monoclinic F6K3V (C2/m)
functional: r²SCAN+U
remark: elastically unstable
C11: 65.4 GPa
C12: 18.9 GPa
C13: 32.9 GPa
C22: 59.3 GPa
C23: 39.4 GPa
C33: 67.4 GPa

tetragonal Ca2GeRh2Si (P4mm)
functional: DFT (r2SCAN)
enthalpy of formation: -0.9 eV/atom

trigonal As2Ge2Te5 (P-3m1)
functional: r²SCAN+rVV10
average electron effective mass: 0.09 m_0

tetragonal NiPd2Pt (P4mm)
functional: DFT (r2SCAN)
B0: 207 GPa